DFT results

Formula, Symmetry, Theory, Incompressibility [GPa], observed
O4Te2Th3, I4/mmm, r²SCAN+rVV10, 58, -
K2La2Se3, R-3m, r²SCAN+rVV10, 21, -
C7Ta6Zr3, P-31m, r²SCAN, 249, -
Sc8In23MoS48, R3, r²SCAN, 85, -
Al2Cu2HgTe5, C222, r²SCAN+rVV10, 55, -
Sr2Zr3N5, P21/m, r²SCAN, 152, -
Au6Ca3CuGe4, Imm2, r²SCAN, 87, -
Al3Si6Y5Zr, Imm2, r²SCAN, 99, -
AgGaTe2, P-4m2, r²SCAN, 46, "AgGaTe2 (chalcopyrite, I-42d): bulk modulus 35.7 GPa"
CuLi13N14Zr7, P3, r²SCAN, 147, -
BiNd2Pr3Pt2, Fmm2, r²SCAN, 59, -
CdHfMgS4, Imma, r²SCAN+rVV10, 75, -
PaRu2Ge2, I4/mmm, r²SCAN, 171, -
CRu3Ta, Pm-3m, GGA-PBEsol, 320, -
baddeleyite-type scandium oxide fluoride, -, r²SCAN, 156, -
Si4Th5, Pnma, r²SCAN, 87, -
BaGeOs2Sc3, P4/nmm, r²SCAN, 65, -
AsS2Sb2, C2/m, r²SCAN+D4, 32, -
AsInTe2Zn2, P3m1, r²SCAN+rVV10, 54, -
potassium molybdate(VI), Fd-3m, r²SCAN, 45, -
Be2AlSbTe2, Pmmm, r²SCAN+rVV10, 44, -
HgSe4Sn4, C2/m, r²SCAN+rVV10, 23, -
Cr2N7V4, P-6m2, r²SCAN, 325, -
sodium metazirconate, Fddd, r²SCAN, 99, -
KNb4S4Ta10, P4/mmm, r²SCAN, 85, -
Bi2Cu3LaO3S3, Pmmn, r²SCAN, 91, -
GaO48W12Y11, P1, r²SCAN+U, 143, -
AsB2P, Pca21, r²SCAN+rVV10, 158, -
lithium pertechnetate, P-1, r²SCAN, 28, -
ZrAl2, P6/mmm, r²SCAN, 115, -
BeSnAs2, P-4m2, r²SCAN, 69, -
Hf3W3N, Fd-3m, r²SCAN, 214, -